Simulation summary

Q: What does r²SCAN+rVV10 and r²SCAN give for CdTe (P6422)?
A: The largest thickness-shear coupling k² is 0.8 %, the highest transverse thin-film piezoelectric coefficient e_31,f is 0.31 C m⁻² and the largest energy harvesting figure of merit e_31,f²/ε is 0.6 GPa.

Q: What does DFT-r2SCAN give for Lu7YO12 (No. 24)?
A: The largest thickness-shear coupling k² is 0.0 %, the highest transverse thin-film piezoelectric coefficient e_31,f is 0.03 C m⁻² and the largest energy harvesting figure of merit e_31,f²/ε is 0.01 GPa.

Q: What does DFT-r2SCAN give for CsNa3P4O12·4H2O (No. 44)?
A: The largest thickness-shear coupling k² is 2.8 %, the highest transverse thin-film piezoelectric coefficient e_31,f is 0.12 C m⁻² and the largest energy harvesting figure of merit e_31,f²/ε is 0.35 GPa.

Task: estimate the DFT-r2SCAN result for MgHgS2 (Pna21).
Answer: largest thickness-shear coupling k² 5.8 %, highest transverse thin-film piezoelectric coefficient e_31,f 0.54 C m⁻² and largest energy harvesting figure of merit e_31,f²/ε 2.8 GPa

Task: estimate the DFT-r2SCAN result for NaZnSiO3(OH) (P212121).
Answer: largest thickness-shear coupling k² 1.0 %, highest transverse thin-film piezoelectric coefficient e_31,f 0.23 C m⁻² and largest energy harvesting figure of merit e_31,f²/ε 0.8 GPa

Task: estimate the r²SCAN+rVV10 and r²SCAN result for NbOCl3 (P-421m).
Answer: largest thickness-shear coupling k² 0.0 %, highest transverse thin-film piezoelectric coefficient e_31,f 0.03 C m⁻² and largest energy harvesting figure of merit e_31,f²/ε 0.01 GPa

Task: estimate the DFT-r2SCAN result for CdSiN2 (No. 122).
Answer: largest thickness-shear coupling k² 2.7 %, highest transverse thin-film piezoelectric coefficient e_31,f 0.60 C m⁻² and largest energy harvesting figure of merit e_31,f²/ε 3.8 GPa

Task: estimate the DFT-r2SCAN result for half-Heusler NbRuSb (F-43m).
Answer: largest thickness-shear coupling k² 8.9 %, highest transverse thin-film piezoelectric coefficient e_31,f 1.82 C m⁻² and largest energy harvesting figure of merit e_31,f²/ε 10.3 GPa

Task: estimate the r²SCAN+U and PBEsol+U result for hexagonal TmFeO3 (No. 185).
Answer: largest thickness-shear coupling k² 0.0 %, highest transverse thin-film piezoelectric coefficient e_31,f 0.10 C m⁻² and largest energy harvesting figure of merit e_31,f²/ε 0.08 GPa

Task: estimate the r²SCAN+rVV10 and r²SCAN result for CdBeTe2 (No. 33).
Answer: largest thickness-shear coupling k² 0.2 %, highest transverse thin-film piezoelectric coefficient e_31,f 0.08 C m⁻² and largest energy harvesting figure of merit e_31,f²/ε 0.07 GPa

Task: estimate the r²SCAN+rVV10 and r²SCAN result for Ba2MgBiAs (Cmc21).
Answer: largest thickness-shear coupling k² 7.9 %, highest transverse thin-film piezoelectric coefficient e_31,f 0.52 C m⁻² and largest energy harvesting figure of merit e_31,f²/ε 1.8 GPa

Q: What does r²SCAN and HSE06 give for Sr2LaCu2GaO7 (No. 46)?
A: The largest thickness-shear coupling k² is 2.0 %, the highest transverse thin-film piezoelectric coefficient e_31,f is 0.58 C m⁻² and the largest energy harvesting figure of merit e_31,f²/ε is 2.3 GPa.

Q: What does r²SCAN+rVV10 and r²SCAN give for BaPdTe (I41md)?
A: The largest thickness-shear coupling k² is 2.0 %, the highest transverse thin-film piezoelectric coefficient e_31,f is 0.43 C m⁻² and the largest energy harvesting figure of merit e_31,f²/ε is 1.3 GPa.

Task: estimate the r²SCAN+rVV10 and r²SCAN result for HgCdS2 (No. 160).
Answer: largest thickness-shear coupling k² 9.2 %, highest transverse thin-film piezoelectric coefficient e_31,f 0.67 C m⁻² and largest energy harvesting figure of merit e_31,f²/ε 3.3 GPa

Task: estimate the DFT-r2SCAN result for MgNbRuIn (No. 216).
Answer: largest thickness-shear coupling k² 23.1 %, highest transverse thin-film piezoelectric coefficient e_31,f 3.41 C m⁻² and largest energy harvesting figure of merit e_31,f²/ε 22.1 GPa

Task: estimate the DFT-r2SCAN result for Ta2RuPtSn2 (I-42d).
Answer: largest thickness-shear coupling k² 3.5 %, highest transverse thin-film piezoelectric coefficient e_31,f 0.99 C m⁻² and largest energy harvesting figure of merit e_31,f²/ε 3.9 GPa